{"formula": "alpha-cristobalite SiO₂ (101) surface, single silanol coverage 4.9 /nm²", "case": "reaction O-WF5* + SiH4 → O-WHF4* + SiH3F (ligand swap with a co-reactant; following O-H* + WF6 → O-WF5* + HF; the grafted W is bonded to one O of the surface), 1.63 nm² cell", "xc": "ωB97M-V//r2SCAN+rVV10", "remark": "not checked against measurements", "activation barrier (from the adsorbed state) [eV]": 1.08, "transition-state energy (relative to the separated reactants) [eV]": 0.79, "reverse barrier (from the adsorbed products) [eV]": 0.79, "overall barrier (largest rise from any state to a later one, desorption included) [eV]": 1.08}
{"formula": "Si(100)-(2×1), with one F on each dimer atom", "case": "etch step (*O)2(*SiF)SiF + HF(g) → (*O)2SiF2 + *SiHF (HF breaking the Si-Si dimer bond; O inserted in two of its back bonds), 1.18 nm² cell", "xc": "HSE06-D3(BJ)//r2SCAN+rVV10 with a ωB97M-V cluster correction", "remark": "r2SCAN+rVV10 missed its lab check on barriers", "activation barrier (from the adsorbed state) [eV]": 1.82, "transition-state energy (relative to the separated reactants) [eV]": 1.56, "reverse barrier [eV]": 3.62, "overall barrier (largest rise from any state to a later one) [eV]": 1.82}